1. Mo((CH₃)₃CN)2(N(CH₃)₂)2/SiH₄ thermal ALD process for Mo on Mo(321), doses: 10 Pa for 2 s then 100 Pa for 10 s, with 5 s purges: a mean-field microkinetic model on rev-vdW-DF2 (worse than guessing on published processes) (remark: this model missed its lab check; every site acts as a step edge in the model; the model has no sink for the precursor's carbon, so any that stays limits growth; saturation is unsure, as dense layers rebuild the surface; no growth of Mo, with solid MoSi2 favoured; that may be false, as this functional puts deposition too far uphill) net GPC (Mo, 100 °C) 0.00 atoms/nm², net GPC (Mo, 300 °C) 0.00 atoms/nm², net GPC (Mo, 400 °C) 0.00 atoms/nm²